Simulation summary

CaLaS2, (110) film, about 12 Å thick ({100} on the underlying cubic axes), with Sr for the outermost Ca
functional: HSEsol
work function: 1.70 eV

Zr2AuAl2 in C2/m, no. 12, cadmium dopant on a gold site, 1 in 6
functional: r2SCAN meta-GGA
density of states within about 0.4 eV of the Fermi level: 0.550 states/eV per atom

Sc3HfSn2C2 in P3m1, no. 156
functional: PET-MAD-S 1.6 (machine-learned potential)
lowest optical phonon at the zone centre (negative if imaginary): 52.29 cm⁻¹

Zr2Ti2VC5 in R-3m, neutral V-on-Ti antisite, 40-atom cell
functional: HSE06 hybrid DFT
density of states within about 0.4 eV of the Fermi level: 0.187 states/eV per atom

MgCd2SSe2 in Cmc2_1, no. 36, (010) slab, 3.6 Å film
functional: HSE06 hybrid DFT
mean distance to the nearest neighbour: 2.450 Å
distance between the film's outermost nuclei: 1.979 Å
shortest distance between two atoms: 2.363 Å

InTeS2 in R-3m
functional: r²SCAN+D3(BJ)
volume: 25.1 Å³/atom

Nb3V3C4 in Amm2, no. 38
functional: PET-MAD-S 1.6 (machine-learned potential)
transverse speed of sound in a polycrystal: 3.407 km/s
elastic Debye temperature: 516.3 K

PdAu2Sn3 in R-3c, no. 167
functional: optB86b-vdW
density of states within about 0.4 eV of the Fermi level: 0.379 states/eV per atom

SO3 in P21/c, Se substituting for S, 1 in 8
functional: DD-RSH-CAM
theoretical widest gap near the Fermi level: 8.962 eV
theoretical gap between filled and empty levels: 8.962 eV

Sc2RhPd in P4/mmm
functional: r2SCAN meta-GGA
energy of formation: -1.00 eV/atom

KInSbH in R3m, no. 160, neutral potassium-site vacancy, 52-atom cell, from the pure elements
functional: r²SCAN+D4
remark: doubtful: it includes the strain energy of another functional's geometry
defect formation energy: 2.39 eV

LaFeCoB2 in I-4m2, (100) surface, 7.3 Å film
functional: vdW-DF-C09
density of states within about 0.2 eV of the Fermi level: 0.654 states/eV per atom

TaSn4Se10 in P-3m1, no. 164, tellurium dopant on a selenium site (site 2 of 5), 1 in 30
functional: optB88-vdW
remark: doubtful: it includes the strain energy of another functional's geometry
substitution energy: 0.52 eV

Mg2SiO4 in P-3m1, no. 164, hydrogen dopant on an oxygen site (site 1 of 2), 1 in 24
functional: optB86b-vdW
net spin moment of the cell: 1 μB
largest spin moment on one atom: 0.274 μB

Sc2Co3Pt in R-3m
functional: HSE06 hybrid DFT
remark: doubtful
energy of formation: -0.68 eV/atom

CuPt-ordered Ga2PAs in R3m, no. 160, (11-20) slab, 7.8 Å film
functional: r2SCAN meta-GGA
mean distance to the nearest neighbour: 2.358 Å
distance between the film's outermost nuclei: 6.556 Å
shortest distance between two atoms: 2.322 Å